DFT results

Compound & System & Method & Remark & Result \\
\hline
amorphous MoO3 slab with a surface OH density of 4.1 per nm², modeling the native oxide on molybdenum & reaction Ru(tmm)(CO)3 → Ru(tmm)(CO)2* + CO (Ru(tmm)(CO)3 = tricarbonyl(trimethylenemethane)ruthenium) at a full inhibitor layer of 3-hexyne (bound by hexyne + H* → C6H11*; 2.7 per nm²), less one molecule per cell,, 1.46 nm² supercell, gas pressure 10 Pa & transition-state theory on rev-vdW-DF2//r2SCAN+rVV10 & not checked against measurements; an unconfirmed saddle; one patch of a glass that a learned potential made; with estimated vibrations & Arrhenius activation energy at 250 °C, relative to the adsorbed state 2.05 eV; log10[k(250 °C)/s⁻¹] for the adsorbed precursor state reacting -6.3; log10 of the reverse rate constant in s⁻¹ at 250 °C 10.7; log10 γ (γ = reaction probability per collision) at 250 °C -18.0 \\
clean tungsten (110) surface & reaction [C4H10O3P]H* + Hf(OtBu)4 → [C4H10O3P]Hf(OtBu)3* + tBuOH (Hf(OtBu)4 = tetrakis(tert-butoxo)hafnium) at a full inhibitor layer of butylphosphonic acid (bound by BuPO3H2 → PC4H10O3* + ½ H2; 5.4 per nm²), less one molecule per cell,, 1.48 nm² supercell, gas pressure 10 Pa & transition-state theory on optB88-vdW//r2SCAN+rVV10 & not checked against measurements; a higher saddle may lie on the way; an inhibitor lifts off the surface, over an unknown barrier; an unconfirmed saddle; the reference layer relaxed to a lower form; with estimated vibrations & Arrhenius activation energy at 250 °C, relative to the adsorbed state 0.83 eV; log10[k(250 °C)/s⁻¹] for the adsorbed precursor state reacting 1.8; log10 γ (γ = reaction probability per collision) at 250 °C -9.1 \\
non-crystalline SiO2 with 4.1 surface OH groups per square nanometer & reaction O-H* + HfCp(NMe2)3 → O-Hf(C5H5)(NMe2)2* + HNMe2 (HfCp(NMe2)3 = (cyclopentadienyl)tris(dimethylamido)hafnium) at a full inhibitor layer of 2,2,6,6-tetramethyl-3,5-heptanedione (enol) (bound by Hthd + OH* → C11H19O2* + H2O; 1.4 per nm²), less one molecule per cell,, 1.45 nm² supercell, gas pressure 10 Pa & transition-state theory on rev-vdW-DF2//r2SCAN+rVV10 & not checked against measurements; from a constrained structure, not a true saddle; one patch of a glass that a learned potential made; the slab has a lower form; with estimated vibrations & Arrhenius activation energy at 250 °C, relative to the adsorbed state 0.14 eV; log10[k(250 °C)/s⁻¹] for the adsorbed precursor state reacting 8.9; log10 of the reverse rate constant in s⁻¹ at 250 °C 6.3; log10 γ (γ = reaction probability per collision) at 250 °C -2.4 \\
amorphous HfO2 with 6.7 OH per nm² & reaction O-H* + HfCp(NMe2)3 → O-Hf(C5H5)(NMe2)2* + HNMe2 (HfCp(NMe2)3 = (cyclopentadienyl)tris(dimethylamido)hafnium) at a full inhibitor layer of iodoethane (bound by EtI → C2H5* + I*; 1.7 per nm²), less one molecule per cell,, 1.19 nm² cell, gas at 10 Pa & transition-state theory on optB88-vdW//r2SCAN+rVV10 & not checked against measurements; one patch of a glass that a learned potential made; with estimated vibrations & Arrhenius activation energy at 250 °C, relative to the adsorbed state 0.43 eV; log10[k(250 °C)/s⁻¹] for the adsorbed precursor state reacting 7.6; log10 γ (γ = reaction probability per collision) at 250 °C -0.2 \\
clean ruthenium (0001) surface & reaction [C4H11O3P]* + Ru(PhEt)(Et-chd) → [C4H11O3P]Ru(PhEt)* + Et-chd (Ru(PhEt)(Et-chd) = (1-ethyl-1,4-cyclohexadiene)(ethylbenzene)ruthenium) at a full inhibitor layer of butylphosphonic acid (bound by BuPO3H2 → PC4H10O3* + ½ H2; 5.7 per nm²), 1.57 nm² supercell, gas pressure 10 Pa & transition-state theory on r2SCAN+rVV10 & not checked against measurements; crowded by its periodic images; from a constrained structure, not a true saddle; its electronic state is in doubt; the reference layer relaxed to a lower form; with estimated vibrations & Arrhenius activation energy at 250 °C, relative to the adsorbed state 6.86 eV; base-10 logarithm of the Arrhenius A factor for reaction from the adsorbed precursor state in s⁻¹ at 250 °C 15.0; log10[k(250 °C)/s⁻¹] for the adsorbed precursor state reacting -51.0 \\
bare TiN(100) slab & reaction [CHO2]* + Ru(tmm)(CO)3 → [CHO2]Ru(tmm)(CO)2* + CO (Ru(tmm)(CO)3 = tricarbonyl(trimethylenemethane)ruthenium) at a full inhibitor layer of HCOOH (bound by HCOOH → CHO2* + ½ H2; 5.6 per nm²), less one molecule per cell,, 1.78 nm² supercell, gas pressure 10 Pa & transition-state theory on optB88-vdW//r2SCAN+rVV10 & not checked against measurements; with estimated vibrations & Arrhenius activation energy at 250 °C, relative to the adsorbed state 1.92 eV; log10[k(250 °C)/s⁻¹] for the adsorbed precursor state reacting -5.4; log10 of the reverse rate constant in s⁻¹ at 250 °C 9.8; Arrhenius activation energy for desorption of the gaseous product at 250 °C 0.57 eV; decadic logarithm of the rate constant for release of the gaseous product from the surface in s⁻¹ at 250 °C 10.3; log10 γ (γ = reaction probability per collision) at 250 °C -14.3 \\
clean molybdenum (110) surface & reaction [CH3S]* + Mo(CO)6 → [CH3S]Mo(CO)5* + CO at a full inhibitor layer of methanethiol (bound by MeSH → CH3S* + ½ H2; 7.8 per nm²), less one molecule per cell,, 1.54 nm² supercell, gas pressure 10 Pa & transition-state theory on optB88-vdW//r2SCAN+rVV10 & not checked against measurements; an upper limit; from a constrained structure, not a true saddle; the top may be a constrained point on the way into the layer; with estimated vibrations & Arrhenius activation energy at 250 °C, relative to the adsorbed state 0.97 eV; log10[k(250 °C)/s⁻¹] for the adsorbed precursor state reacting -0.4; log10 of the reverse rate constant in s⁻¹ at 250 °C 9.1; log10 γ (γ = reaction probability per collision) at 250 °C -12.0 \\
amorphous Si3N4 with surface densities of 4.3 NH2 and 4.3 NH per nm² & reaction N-H* + HfCpCl3 → N-Hf(C5H5)Cl2* + HCl (HfCpCl3 = trichloro(cyclopentadienyl)hafnium), 1.16 nm² supercell, gas pressure 10 Pa & transition-state theory on r2SCAN+rVV10 & this method missed its lab check on sticking probabilities; its edge-sharing tetrahedra may be unusually reactive; one patch of a glass that a learned potential made; the slab has a lower form & Arrhenius activation energy at 250 °C, relative to the adsorbed state 0.71 eV; base-10 logarithm of the Arrhenius A factor for reaction from the adsorbed precursor state in s⁻¹ at 250 °C 12.1; log10[k(250 °C)/s⁻¹] for the adsorbed precursor state reacting 5.2; log10 γ (γ = reaction probability per collision) at 250 °C -1.7 \\
clean copper (111) surface & reaction benzotriazole → C6H4N3* + H* (by N-H scission), 0.88 nm² supercell, gas pressure 10 Pa & transition-state theory on optB88-vdW//r2SCAN+rVV10 & r2SCAN+rVV10 missed its lab check on sticking probabilities & Arrhenius activation energy at 250 °C, relative to the adsorbed state 0.65 eV; log10[k(250 °C)/s⁻¹] for the adsorbed precursor state reacting 6.8; log10 of the reverse rate constant in s⁻¹ at 250 °C 4.8; log10 γ (γ = reaction probability per collision) at 250 °C -3.2 \\
non-crystalline Ta2O5 with 4.7 surface OH groups per square nanometer & reaction O-H* + HfCl4 → O-HfCl3* + HCl, 1.27 nm² supercell, gas pressure 10 Pa & transition-state theory on ωB97M-V//r2SCAN+rVV10 & r2SCAN+rVV10 missed its lab check on sticking probabilities; a lower path may exist; one patch of a glass that a learned potential made; the slab has a lower form; with estimated vibrations & Arrhenius activation energy at 250 °C, relative to the adsorbed state 0.87 eV; log10[k(250 °C)/s⁻¹] for the adsorbed precursor state reacting 5.2; log10 of the reverse rate constant in s⁻¹ at 250 °C 8.1; log10 γ (γ = reaction probability per collision) at 250 °C 0.0 \\
non-crystalline Al2O3 with 7.2 surface OH groups per square nanometer & reaction C5H9O2* + H2 → tBuCOOH + H* at a full inhibitor layer of pivalic acid (bound by tBuCOOH + OH* → C5H9O2* + H2O; 3.6 per nm²), 1.11 nm² supercell, gas pressure 10 Pa & transition-state theory on HSE06-D3(BJ)//r2SCAN+rVV10 & r2SCAN+rVV10 missed its lab check on layers' densities and losses; a higher saddle may lie on the way; one patch of a glass that a learned potential made; the slab has a lower form & Arrhenius activation energy at 250 °C, relative to the adsorbed state 1.23 eV; log10[k(250 °C)/s⁻¹] for the adsorbed precursor state reacting -2.8; log10 of the reverse rate constant in s⁻¹ at 250 °C 10.1; log10 γ (γ = reaction probability per collision) at 250 °C -16.8 \\
non-crystalline InGaZnO4 with 6.9 surface OH groups per square nanometer & reaction [C4H9S]* + Hf(NMe2)4 → NMe2* + [C4H9S]Hf(NMe2)3 (Hf(NMe2)4 = tetrakis(dimethylamido)hafnium) at a full inhibitor layer of butanethiol (bound by BuSH + OH* → C4H9S* + H2O; 5.2 per nm²), 1.16 nm² supercell, gas pressure 10 Pa & transition-state theory on rev-vdW-DF2//r2SCAN+rVV10 & not checked against measurements; a higher saddle may lie on the way; from a constrained structure, not a true saddle; one patch of a glass that a learned potential made; the slab has a lower form; with estimated vibrations & Arrhenius activation energy at 250 °C, relative to the adsorbed state 2.50 eV; log10[k(250 °C)/s⁻¹] for the adsorbed precursor state reacting -14.5; log10 of the reverse rate constant in s⁻¹ at 250 °C -1.9; log10 γ (γ = reaction probability per collision) at 250 °C -28.3 \\
disordered RuO2 adlayer on Ru(0001) with surface OH coverage of 3.8 per nm² (model of native RuOx on Ru) & reaction O-H* + Hf(NMe2)4 → O-Hf(NMe2)3* + HNMe2 (Hf(NMe2)4 = tetrakis(dimethylamido)hafnium) at a full inhibitor layer of (dimethylamino)trimethylsilane (bound by SiMe3(NMe2) + H* → SiC3H9* + C2H7N; 2.5 per nm²), less one molecule per cell,, 1.57 nm² supercell, gas pressure 10 Pa & transition-state theory on optB88-vdW//r2SCAN+rVV10 & not checked against measurements; from a constrained structure, not a true saddle; its electronic state is in doubt; one patch of a glass that a learned potential made; the top may be a constrained point on the way into the layer; with estimated vibrations & Arrhenius activation energy at 250 °C, relative to the adsorbed state 0.87 eV; log10[k(250 °C)/s⁻¹] for the adsorbed precursor state reacting 3.7; log10 of the reverse rate constant in s⁻¹ at 250 °C -7.1; log10 γ (γ = reaction probability per collision) at 250 °C -4.4 \\
Si(100)-(2×1), with one H on each dimer atom & reaction Ru(chd)(CO)3 → Ru(chd)(CO)2* + CO (Ru(chd)(CO)3 = tricarbonyl(1,3-cyclohexadiene)ruthenium), 1.18 nm² cell, gas at 10 Pa & transition-state theory on optB88-vdW//r2SCAN+rVV10 & r2SCAN+rVV10 missed its lab check on sticking probabilities & Arrhenius activation energy at 250 °C, relative to the adsorbed state 1.39 eV; log10[k(250 °C)/s⁻¹] for the adsorbed precursor state reacting 0.3; log10 of the reverse rate constant in s⁻¹ at 250 °C 5.9; log10 γ (γ = reaction probability per collision) at 250 °C -12.2 \\
amorphous TiO2 with 4.1 OH nm⁻² after the reaction O-H* + MoCl5 → O-MoCl4* + HCl & reaction MoCl4* + H2 → MoHCl3* + HCl, 1.46 nm² supercell, gas pressure 10 Pa & transition-state theory on rev-vdW-DF2//r2SCAN+rVV10 & not checked against measurements; one patch of a glass that a learned potential made & Arrhenius activation energy at 250 °C, relative to the adsorbed state 1.23 eV; log10[k(250 °C)/s⁻¹] for the adsorbed precursor state reacting 0.1; log10 of the reverse rate constant in s⁻¹ at 250 °C 12.4; Arrhenius activation energy for desorption of the gaseous product at 250 °C 0.44 eV; decadic logarithm of the rate constant for release of the gaseous product from the surface in s⁻¹ at 250 °C 11.2; log10 γ (γ = reaction probability per collision) at 250 °C -14.5 \\
model native oxide of Cu: Cu2O(100), bridging OH coverage 5.6 per nm² & reaction O-H* + Ru(acac)2(CO)2 → O-Ru(acac)(CO)2* + Hacac (Ru(acac)2(CO)2 = bis(acetylacetonato)dicarbonylruthenium), 1.43 nm² supercell, gas pressure 10 Pa & transition-state theory on optB88-vdW//r2SCAN+rVV10 & r2SCAN+rVV10 missed its lab check on sticking probabilities; a higher saddle may lie on the way; an unconfirmed saddle; from a constrained structure, not a true saddle & Arrhenius activation energy at 250 °C, relative to the adsorbed state 1.15 eV; log10[k(250 °C)/s⁻¹] for the adsorbed precursor state reacting 0.5; log10 of the reverse rate constant in s⁻¹ at 250 °C 3.8; log10 γ (γ = reaction probability per collision) at 250 °C -8.6 \\